Relaxed structures from a DFT study of an O vacancy near the interface of amorphous Al2O3 on ZnO(11-20)

They can include metastable forms and reference structures, such as a clean host or a free molecule. Learned potentials proposed many of the starting structures, and made any amorphous part.

A periodic cell (Al50O138Zn64, charge +1, net moment 1 μB), relaxed in r2SCAN:
252
Lattice="11.2082 0 0 0 10.4233 0 0 0 24.4161" pbc="T T T"
Zn 7.536 2.704 0.255
O 3.939 7.167 0.514
O 9.698 1.744 0.578
Zn 3.831 5.17 0.618
O 7.578 10.067 0.59
Zn 9.571 10.21 0.584
O 1.877 4.615 0.75
O 7.562 4.619 0.677
Zn 1.88 2.625 0.799
O 9.486 7.28 0.843
Zn 1.99 7.915 0.768
Zn 7.657 7.947 0.827
O 1.998 9.82 0.784
Zn 3.741 0.08 0.944
O 3.794 2.086 0.852
Zn 9.318 5.253 0.943
O 6.739 2.094 2.174
Zn 6.651 5.213 2.235
Zn 4.837 7.812 2.247
Zn 6.742 0.14 2.3
Zn 10.359 2.527 2.25
O 4.744 4.657 2.277
O 6.691 7.208 2.344
O 4.891 9.803 2.328
O 10.394 9.777 2.334
Zn 1.043 10.403 2.342
O 1.049 1.967 2.385
Zn 4.899 2.693 2.396
O 10.423 4.523 2.364
O 1.137 7.185 2.428
Zn 10.496 7.823 2.43
Zn 1.049 5.234 2.462
Zn 7.631 2.631 3.84
O 3.92 1.97 3.938
O 9.488 1.968 3.921
O 7.6 4.601 3.897
Zn 3.886 5.234 3.945
O 3.922 7.21 3.892
Zn 7.638 7.812 3.944
O 7.628 9.796 3.886
Zn 3.918 10.411 3.948
Zn 2.042 2.575 3.975
O 2.039 4.554 3.996
Zn 9.473 5.173 3.987
O 9.5 7.153 3.989
Zn 2.061 7.842 4.018
O 2.044 9.811 3.97
Zn 9.493 10.416 3.95
O 6.727 1.965 5.492
Zn 10.448 2.57 5.529
O 4.834 4.569 5.544
Zn 6.704 5.191 5.526
Zn 4.851 7.798 5.53
O 4.859 9.772 5.548
Zn 6.722 10.41 5.52
O 1.109 1.952 5.595
Zn 4.86 2.591 5.551
O 10.448 4.547 5.577
Zn 1.103 5.178 5.613
O 1.118 7.158 5.613
O 6.71 7.167 5.559
Zn 10.457 7.784 5.58
O 10.444 9.763 5.558
Zn 1.1 10.4 5.583
Zn 7.677 2.556 7.107
O 7.661 4.533 7.124
Zn 7.669 7.78 7.143
O 7.663 9.753 7.129
O 3.929 1.938 7.16
O 9.542 1.926 7.169
Zn 2.06 2.562 7.204
O 2.052 4.538 7.218
Zn 3.913 5.173 7.171
Zn 9.529 5.153 7.207
O 3.926 7.149 7.155
O 9.527 7.134 7.197
Zn 2.062 7.775 7.222
O 2.05 9.752 7.187
Zn 3.915 10.384 7.152
Zn 9.53 10.372 7.194
Zn 6.72 5.139 8.725
Zn 6.735 10.365 8.75
O 6.766 1.917 8.751
Zn 4.899 2.549 8.75
Zn 10.49 2.522 8.776
O 4.854 4.528 8.791
O 10.476 4.5 8.816
O 6.729 7.119 8.774
Zn 4.863 7.768 8.763
Zn 10.511 7.754 8.77
O 4.87 9.74 8.754
O 10.47 9.727 8.811
Zn 1.121 10.378 8.801
O 1.161 1.933 8.853
Zn 1.136 5.124 8.854
O 1.152 7.109 8.854
Zn 7.731 2.512 10.341
O 7.679 4.503 10.309
Zn 7.769 7.731 10.276
O 7.71 9.669 10.318
Zn 3.902 10.365 10.342
O 9.593 1.847 10.414
O 4 1.925 10.377
Zn 3.933 5.12 10.411
O 3.945 7.101 10.381
O 9.589 7.068 10.381
O 2.049 9.709 10.387
Zn 2.13 2.533 10.466
O 2.057 4.526 10.493
Zn 9.563 5.07 10.46
Zn 2.078 7.745 10.453
Zn 9.584 10.281 10.488
O 4.909 9.682 11.905
O 6.792 1.762 11.977
Zn 10.661 2.371 11.968
Zn 4.912 2.482 12.031
Zn 6.865 5.134 11.979
Zn 4.886 7.701 11.985
Zn 6.796 10.147 12.015
O 1.327 1.797 12.136
O 10.518 4.343 12.068
O 4.945 4.524 12.077
Zn 10.439 7.613 12.064
O 10.505 9.62 12.137
Zn 1.195 10.246 12.117
Zn 1.152 5.094 12.195
O 1.198 7.154 12.227
O 8.968 6.398 13.023
O 7.972 4.049 13.107
O 8.029 9.22 13.177
O 2.642 9.416 13.204
O 9.311 1.503 13.388
O 3.758 1.613 13.353
Al 7.733 2.367 13.371
O 2.469 4.211 13.412
O 3.764 6.796 13.37
Al 4.146 10.311 13.498
Al 9.602 4.786 13.612
Al 4.039 5.04 13.57
Al 2.276 7.76 13.571
Al 2.203 2.401 13.76
Al 9.611 9.987 13.815
Al 8.302 7.69 13.98
O 0.574 2.883 14.341
O 0.134 5.584 14.341
O 9.929 8.242 14.529
O 5.518 9.955 14.457
O 11.118 0.245 14.572
Al 10.404 1.934 14.817
O 6.766 1.951 14.774
O 4.956 4.273 14.868
O 9.518 3.696 15.076
O 1.348 8.119 15.099
Al 1.295 4.382 15.236
Al 11.101 7.108 15.178
Al 6.81 0.211 15.352
O 7.581 7.208 15.49
O 8.585 10.362 15.479
O 2.461 0.393 15.673
O 2.537 3.003 15.731
O 2.754 5.576 15.72
Al 1.028 9.872 15.684
Al 6.136 3.173 15.899
Al 3.782 4.175 16.255
O 4.975 7.698 16.33
O 6.893 4.775 16.395
Al 6.223 6.426 16.547
O 10.182 1.801 16.588
O 10.306 6.64 16.678
Al 3.173 1.519 16.838
Al 10.069 3.559 16.75
O 0.418 4.397 16.848
O 4.651 2.71 16.923
Al 8.727 7.365 16.854
Al 3.445 6.777 16.981
O 6.37 10.368 17.04
Al 9.486 0.146 17.052
O 11.145 9.724 17.166
O 7.236 2.527 17.29
O 4.623 5.425 17.466
Al 5.035 9.129 17.606
O 1.761 6.845 17.745
O 3.951 0.083 17.839
O 8.858 8.829 17.814
Al 7.483 4.154 17.916
Al 0.259 5.901 18.004
O 7.344 6.825 17.962
O 9.216 4.339 18.118
Al 7.008 1.101 18.263
O 2.159 1.619 18.405
O 3.909 7.913 18.433
O 8.698 0.72 18.612
O 2.816 4.178 18.835
Al 11.078 9.02 18.827
Al 4.545 4.487 19.022
Al 7.617 8.283 18.998
Al 1.355 3.056 19.111
O 10.7 7.277 19.132
Al 2.827 0.155 19.18
O 6.299 4.108 19.222
Al 2.385 7.687 19.175
O 6.138 9.205 19.187
O 1.624 9.262 19.29
O 10.899 2.375 19.398
O 0.407 4.733 19.393
Al 9.991 3.934 19.755
O 6.289 1.466 19.948
Al 9.7 1.246 20.084
O 10.395 9.932 20.193
O 8.643 2.772 20.276
O 2.198 6.647 20.495
Al 5.683 10.292 20.523
Al 6.978 3.103 20.573
O 8.176 7.772 20.559
Al 2.376 4.819 20.681
Al 9.812 6.953 20.662
O 3.886 10.324 20.667
O 4.235 4.745 20.763
O 1.832 3.051 20.863
O 9.477 5.222 20.9
O 6.881 4.388 21.807
O 11.046 7.615 21.776
O 6.64 9.659 21.864
O 1.375 0.184 22.039
O 10.131 1.17 21.965
Al 10.882 9.929 21.959
Al 5.296 5.092 22.117
Al 1.662 1.988 22.205
O 5.463 6.853 22.153
Al 1.611 7.086 22.16
Al 7.11 7.788 22.163
O 1.857 5.265 22.368
Al 3.12 10.119 22.363
Al 8.657 4.937 22.523
O 2.929 8.278 22.539
O 3.302 1.584 22.737
O 8.482 6.776 22.804
O 8.771 3.278 23.081
Al 10.12 2.269 23.361
Al 4.577 7.93 23.417
O 10.174 9.213 23.439
O 0.674 2.807 23.476
O 4.625 4.176 23.498
O 6.13 1.58 23.618
O 10.305 5.299 23.589
Al 10.241 7.351 23.562
O 4.516 9.815 23.577
Al 6.363 10.17 23.627
Al 4.561 2.401 23.68
Al 0.849 5.039 23.762
O 6.389 8.251 23.833
O 0.881 6.964 23.92

A periodic cell (Al50O138Zn64, charge +2), relaxed in r2SCAN:
252
Lattice="11.2082 0 0 0 10.4233 0 0 0 24.4161" pbc="T T T"
Zn 7.522 2.702 0.258
O 3.925 7.168 0.526
O 9.693 1.745 0.588
Zn 3.819 5.17 0.626
O 7.572 10.066 0.596
Zn 9.565 10.212 0.59
O 7.555 4.617 0.681
Zn 1.872 2.623 0.806
O 1.868 4.612 0.761
Zn 1.976 7.916 0.769
Zn 7.652 7.949 0.835
O 1.989 9.821 0.787
Zn 3.733 0.078 0.948
O 3.785 2.084 0.864
O 9.479 7.277 0.857
Zn 9.309 5.251 0.956
O 6.733 2.101 2.185
Zn 6.644 5.22 2.235
Zn 4.829 7.818 2.246
Zn 6.736 0.147 2.299
Zn 10.353 2.535 2.254
O 4.738 4.664 2.286
O 4.887 9.809 2.336
O 10.39 9.782 2.342
Zn 1.038 10.409 2.342
O 1.042 1.972 2.398
Zn 4.892 2.701 2.398
O 10.418 4.529 2.379
O 1.129 7.191 2.438
O 6.683 7.213 2.353
Zn 10.49 7.829 2.437
Zn 1.044 5.24 2.467
Zn 7.629 2.649 3.838
Zn 3.916 0.005 3.947
Zn 9.493 0.01 3.95
O 9.485 1.985 3.935
O 7.598 4.618 3.905
Zn 3.883 5.25 3.947
O 3.917 7.226 3.904
Zn 7.638 7.831 3.936
O 7.628 9.814 3.892
O 3.917 1.988 3.953
Zn 2.039 2.591 3.975
O 2.036 4.569 4.007
Zn 9.47 5.19 3.991
O 9.497 7.171 4.012
Zn 2.056 7.859 4.014
O 2.043 9.826 3.977
Zn 6.723 0.025 5.51
O 6.729 2 5.509
Zn 10.448 2.599 5.529
Zn 6.703 5.214 5.525
Zn 4.852 7.829 5.521
Zn 1.102 0.005 5.578
O 1.108 1.979 5.607
Zn 4.859 2.622 5.551
O 4.832 4.6 5.558
O 10.448 4.577 5.593
Zn 1.105 5.204 5.614
O 1.117 7.184 5.625
O 6.708 7.191 5.56
Zn 10.459 7.811 5.589
O 4.864 9.802 5.555
O 10.447 9.788 5.566
Zn 3.923 0.005 7.145
Zn 7.683 2.61 7.108
O 7.661 4.587 7.143
Zn 7.666 7.825 7.109
O 7.667 9.794 7.13
O 3.936 1.98 7.178
O 9.543 1.967 7.184
Zn 2.066 2.599 7.199
O 2.062 4.574 7.226
Zn 3.918 5.219 7.175
Zn 9.531 5.197 7.207
O 3.952 7.197 7.176
O 9.526 7.183 7.24
Zn 2.089 7.819 7.198
O 2.061 9.792 7.194
Zn 9.536 10.415 7.184
Zn 6.734 0.036 8.718
Zn 4.906 2.625 8.745
Zn 6.726 5.189 8.742
Zn 1.136 0.008 8.796
O 6.774 2 8.772
Zn 10.493 2.587 8.771
O 4.857 4.599 8.811
O 10.482 4.564 8.828
O 1.185 7.141 8.841
O 6.754 7.178 8.801
Zn 4.889 7.836 8.766
Zn 10.572 7.8 8.762
O 4.882 9.804 8.769
O 10.486 9.768 8.809
O 1.161 1.984 8.864
Zn 1.152 5.156 8.853
Zn 7.996 7.869 10.043
Zn 3.901 0.063 10.313
O 7.668 4.595 10.347
O 7.746 9.743 10.269
O 9.593 1.95 10.432
O 3.998 2.028 10.389
Zn 7.722 2.595 10.377
Zn 3.959 5.16 10.444
O 3.972 7.148 10.395
Zn 2.077 7.781 10.423
O 2.076 9.745 10.386
Zn 2.12 2.61 10.465
O 2.068 4.599 10.514
Zn 9.564 5.108 10.466
O 9.688 7.118 10.468
Zn 9.61 10.405 10.452
O 4.889 9.806 11.913
Zn 6.794 10.127 11.945
O 6.746 1.712 11.95
Zn 10.663 2.429 11.995
Zn 4.913 2.53 12.05
Zn 4.461 7.965 12.038
O 1.337 1.843 12.133
O 10.489 4.413 12.085
O 5.009 4.62 12.123
Zn 6.958 5.051 12.125
Zn 10.556 7.782 12.063
O 10.53 9.745 12.087
Zn 1.239 10.304 12.106
Zn 1.125 5.129 12.213
O 1.238 7.189 12.236
O 8.049 3.8 13.027
O 8.433 6.206 13.055
O 7.992 9.194 13.131
O 2.68 9.396 13.193
O 9.303 1.411 13.408
O 3.758 1.658 13.38
Al 7.702 2.19 13.368
O 2.463 4.233 13.401
O 3.749 6.825 13.428
Al 9.494 4.728 13.616
Al 4.029 5.062 13.605
Al 2.244 7.77 13.633
Al 4.131 10.37 13.57
Al 2.195 2.436 13.767
Al 9.603 9.967 13.763
Al 8.221 7.664 13.962
O 9.966 8.085 14.174
O 0.541 2.87 14.325
O 0.09 5.57 14.316
O 5.487 9.892 14.489
O 11.097 0.189 14.591
O 6.752 1.866 14.798
Al 10.39 1.898 14.82
O 4.946 4.246 14.869
O 9.486 3.676 15.092
Al 11.068 7.089 15.138
O 1.3 8.123 15.118
Al 1.257 4.379 15.24
Al 6.799 0.124 15.382
O 7.588 7.276 15.543
O 8.583 10.221 15.475
O 2.463 0.375 15.649
O 2.5 3 15.72
O 2.744 5.566 15.707
Al 1.012 9.87 15.724
Al 6.128 3.136 15.898
Al 3.765 4.15 16.259
O 4.961 7.678 16.346
O 6.883 4.769 16.382
O 10.142 1.765 16.579
Al 6.213 6.418 16.566
O 10.284 6.691 16.645
Al 3.162 1.492 16.843
Al 10.037 3.53 16.763
O 0.371 4.407 16.832
O 4.629 2.668 16.894
Al 8.699 7.346 16.928
Al 3.434 6.752 16.999
Al 9.457 0.108 17.067
O 6.362 10.344 17.071
O 11.12 9.703 17.18
O 7.218 2.522 17.293
O 4.608 5.395 17.465
Al 5.015 9.104 17.637
O 1.745 6.829 17.744
O 3.919 0.051 17.839
Al 7.458 4.154 17.92
O 8.838 8.811 17.873
Al 0.24 5.895 18.005
O 7.316 6.798 18.002
O 9.194 4.341 18.118
Al 6.993 1.1 18.279
O 2.138 1.601 18.398
O 3.895 7.879 18.45
O 8.682 0.715 18.614
O 2.805 4.157 18.834
Al 11.05 9.001 18.848
Al 4.527 4.485 19.041
Al 7.583 8.268 19.043
Al 1.341 3.041 19.122
O 10.671 7.251 19.131
Al 2.804 0.141 19.192
O 6.276 4.094 19.226
Al 2.364 7.67 19.184
O 6.103 9.183 19.215
O 1.602 9.244 19.292
O 10.88 2.365 19.385
O 0.391 4.717 19.381
Al 9.975 3.925 19.758
O 6.271 1.456 19.956
Al 9.686 1.239 20.091
O 10.375 9.922 20.205
O 8.626 2.763 20.272
O 2.169 6.63 20.5
Al 5.663 10.286 20.544
Al 6.963 3.097 20.585
O 8.161 7.755 20.587
Al 2.36 4.808 20.699
Al 9.796 6.935 20.68
O 3.865 10.319 20.674
O 4.216 4.743 20.775
O 1.813 3.041 20.869
O 9.467 5.207 20.913
O 6.865 4.384 21.812
O 11.033 7.604 21.782
O 6.63 9.653 21.876
O 1.361 0.178 22.044
O 10.125 1.172 21.968
Al 10.867 9.928 21.971
Al 5.282 5.088 22.13
Al 1.647 1.981 22.217
O 5.45 6.848 22.167
Al 1.596 7.077 22.172
Al 7.097 7.778 22.187
O 1.845 5.256 22.381
Al 3.102 10.112 22.375
Al 8.644 4.928 22.54
O 2.914 8.27 22.545
O 3.287 1.579 22.748
O 8.472 6.766 22.823
O 8.75 3.264 23.084
Al 10.109 2.269 23.369
Al 4.562 7.926 23.427
O 10.163 9.208 23.448
O 0.663 2.807 23.485
O 4.611 4.172 23.509
O 6.116 1.576 23.628
O 10.292 5.285 23.602
Al 10.229 7.346 23.574
O 4.503 9.809 23.582
Al 6.352 10.167 23.636
Al 4.547 2.397 23.689
Al 0.836 5.027 23.774
O 6.376 8.248 23.849
O 0.866 6.956 23.93

A periodic cell (Al50O138Zn64, charge +2), relaxed in HSE06:
252
Lattice="11.2082 0 0 0 10.4233 0 0 0 24.4161" pbc="T T T"
Zn 7.524 2.695 0.243
O 3.926 7.16 0.502
O 9.679 1.748 0.563
Zn 3.823 5.158 0.602
O 7.559 10.047 0.578
Zn 9.553 10.211 0.568
O 1.861 4.614 0.735
O 7.562 4.6 0.684
Zn 1.977 7.91 0.75
O 3.777 2.079 0.835
Zn 1.861 2.62 0.776
O 9.476 7.276 0.823
Zn 7.641 7.93 0.81
O 1.991 9.812 0.783
Zn 3.733 0.07 0.919
Zn 9.315 5.248 0.919
O 6.719 2.09 2.187
Zn 10.35 2.532 2.241
Zn 6.643 5.204 2.23
Zn 4.828 7.812 2.235
Zn 6.724 0.137 2.283
O 4.732 4.656 2.272
O 6.681 7.205 2.336
O 4.872 9.805 2.322
O 10.382 9.781 2.321
Zn 1.034 10.407 2.33
O 1.039 1.974 2.376
Zn 4.877 2.689 2.379
O 10.409 4.53 2.36
Zn 1.038 5.235 2.446
O 1.121 7.188 2.417
Zn 10.48 7.826 2.411
Zn 7.621 2.641 3.837
Zn 3.907 0 3.94
Zn 9.486 0.003 3.934
O 3.908 1.986 3.944
O 9.481 1.981 3.922
O 7.592 4.612 3.907
Zn 3.877 5.242 3.936
O 3.912 7.221 3.895
Zn 7.63 7.824 3.926
O 7.618 9.811 3.884
Zn 2.028 2.588 3.963
O 2.026 4.57 3.993
Zn 9.466 5.186 3.978
O 9.494 7.171 3.994
Zn 2.048 7.852 3.996
O 2.032 9.823 3.97
Zn 6.715 0.019 5.506
O 6.72 1.997 5.512
Zn 4.849 2.617 5.547
Zn 10.438 2.595 5.524
Zn 6.695 5.209 5.526
Zn 4.843 7.823 5.518
Zn 1.094 0.001 5.574
O 1.101 1.979 5.601
O 4.821 4.598 5.556
O 10.438 4.577 5.587
Zn 1.099 5.2 5.606
O 1.112 7.183 5.615
O 6.702 7.19 5.553
Zn 10.45 7.807 5.577
O 4.852 9.8 5.553
O 10.437 9.787 5.561
Zn 3.915 0.002 7.147
Zn 7.671 2.607 7.114
Zn 7.657 7.821 7.106
O 7.655 9.794 7.136
O 3.929 1.981 7.181
O 9.535 1.968 7.184
Zn 2.056 2.596 7.197
O 2.05 4.575 7.225
O 7.649 4.587 7.151
Zn 3.91 5.215 7.178
Zn 9.522 5.194 7.204
O 3.944 7.196 7.179
O 9.52 7.184 7.234
Zn 2.079 7.816 7.191
O 2.05 9.793 7.195
Zn 9.527 10.413 7.18
Zn 6.725 0.034 8.726
Zn 1.127 0.007 8.799
O 6.762 2 8.782
Zn 4.892 2.624 8.756
Zn 10.483 2.588 8.776
O 4.845 4.602 8.823
O 10.467 4.567 8.835
Zn 6.717 5.188 8.754
O 1.173 7.144 8.841
O 6.748 7.18 8.804
Zn 4.878 7.833 8.773
Zn 10.559 7.797 8.764
O 4.869 9.804 8.778
O 10.473 9.768 8.815
O 1.153 1.985 8.867
Zn 1.141 5.156 8.855
Zn 7.978 7.878 10.051
Zn 3.898 0.061 10.33
O 7.728 9.748 10.29
O 3.99 2.029 10.404
O 9.584 1.951 10.439
Zn 7.711 2.592 10.39
O 7.65 4.596 10.366
O 3.962 7.157 10.41
Zn 2.065 7.785 10.421
O 2.066 9.75 10.395
Zn 2.11 2.607 10.473
O 2.059 4.6 10.52
Zn 9.547 5.114 10.474
Zn 3.95 5.165 10.461
O 9.67 7.126 10.472
Zn 9.596 10.406 10.457
O 4.88 9.803 11.937
O 6.737 1.722 11.977
Zn 10.641 2.435 12.011
Zn 6.783 10.138 11.971
O 1.319 1.847 12.144
Zn 4.895 2.532 12.072
O 10.478 4.419 12.094
Zn 6.943 5.036 12.147
Zn 10.535 7.785 12.075
Zn 4.431 7.968 12.059
O 10.513 9.746 12.099
Zn 1.227 10.307 12.113
O 4.985 4.628 12.155
Zn 1.118 5.128 12.217
O 1.22 7.193 12.24
O 8.048 3.801 13.043
O 8.424 6.206 13.073
O 7.978 9.185 13.151
O 2.669 9.39 13.202
O 9.29 1.411 13.419
O 3.735 1.652 13.389
Al 7.697 2.197 13.391
O 2.44 4.231 13.423
O 3.722 6.824 13.442
Al 9.49 4.731 13.624
Al 4.002 5.064 13.64
Al 2.22 7.767 13.638
Al 4.114 10.37 13.585
Al 2.178 2.429 13.78
Al 9.588 9.966 13.773
Al 8.218 7.661 13.982
O 9.958 8.085 14.188
O 0.53 2.864 14.338
O 0.081 5.572 14.323
O 5.469 9.905 14.508
O 11.078 0.189 14.598
O 6.738 1.87 14.81
Al 10.376 1.895 14.828
O 4.934 4.238 14.883
O 9.483 3.672 15.093
Al 11.059 7.086 15.147
O 1.284 8.125 15.12
Al 1.251 4.375 15.234
Al 6.787 0.13 15.39
O 8.568 10.226 15.479
O 2.44 0.38 15.649
O 7.588 7.26 15.556
O 2.492 2.997 15.726
O 2.75 5.562 15.701
Al 0.996 9.872 15.724
Al 6.107 3.132 15.913
Al 3.752 4.145 16.269
O 6.87 4.759 16.395
O 4.966 7.666 16.353
O 10.13 1.766 16.582
Al 6.213 6.41 16.582
O 10.279 6.684 16.65
Al 3.146 1.491 16.843
Al 10.039 3.53 16.758
O 0.368 4.407 16.825
O 4.611 2.67 16.91
Al 8.697 7.336 16.937
Al 3.436 6.747 16.998
Al 9.449 0.107 17.062
O 6.357 10.336 17.076
O 11.106 9.703 17.176
O 7.201 2.509 17.296
O 4.599 5.391 17.472
Al 5.008 9.101 17.631
O 1.742 6.818 17.73
O 3.91 0.047 17.824
Al 7.454 4.133 17.921
O 8.836 8.805 17.872
Al 0.238 5.888 17.999
O 7.315 6.795 18.007
O 9.187 4.332 18.105
Al 6.989 1.088 18.282
O 2.134 1.594 18.401
O 3.876 7.886 18.434
O 8.677 0.705 18.61
O 2.799 4.147 18.83
Al 11.036 8.996 18.838
Al 4.52 4.466 19.033
Al 7.577 8.269 19.035
Al 1.338 3.036 19.121
O 10.668 7.248 19.122
Al 2.799 0.127 19.177
O 6.268 4.078 19.22
Al 2.348 7.664 19.166
O 6.095 9.175 19.205
O 1.591 9.238 19.274
O 10.876 2.365 19.375
O 0.385 4.709 19.369
Al 9.971 3.92 19.741
O 6.272 1.444 19.954
Al 9.686 1.237 20.078
O 10.371 9.922 20.194
O 8.623 2.758 20.25
O 2.164 6.623 20.481
Al 5.655 10.277 20.533
Al 6.964 3.086 20.573
O 8.155 7.753 20.575
Al 2.359 4.803 20.685
Al 9.787 6.931 20.667
O 3.86 10.31 20.654
O 4.212 4.736 20.76
O 1.807 3.041 20.864
O 9.458 5.203 20.886
O 6.862 4.368 21.797
O 11.027 7.594 21.764
O 10.125 1.172 21.949
O 6.621 9.64 21.858
O 1.361 0.169 22.024
Al 10.865 9.932 21.954
Al 5.282 5.073 22.111
Al 1.592 7.075 22.147
Al 1.646 1.968 22.2
O 5.449 6.83 22.152
Al 7.09 7.765 22.166
O 1.845 5.26 22.362
Al 3.101 10.102 22.352
Al 8.65 4.923 22.51
O 2.915 8.262 22.52
O 3.287 1.563 22.723
O 8.47 6.755 22.795
O 8.759 3.268 23.059
Al 10.111 2.268 23.349
Al 4.56 7.916 23.402
O 10.162 9.207 23.422
O 0.665 2.776 23.47
O 4.613 4.154 23.485
Al 10.227 7.347 23.546
O 6.111 1.56 23.614
O 10.298 5.285 23.572
O 4.5 9.797 23.557
Al 6.346 10.151 23.616
Al 4.545 2.381 23.666
Al 0.839 5.053 23.755
O 6.371 8.237 23.821
O 0.864 6.962 23.903
